Computed values

## clean Rh(111) surface, surface Rh atom (bonded to H and 9 Rh; level with the adsorbate-free surface's top heavy atom; one of 2 alike) beside the adsorbed product of the step NH2* → NH* + H* (earlier: NH2 is adsorbed alone), at a coverage of 1.01/nm²
r²SCAN on r²SCAN+rVV10 geometries results
remark: the product may have lower forms
Bader charge of Rh (ground state): -0.02 e
Bader charge of Rh (with the core hole, counting its charge): -0.13 e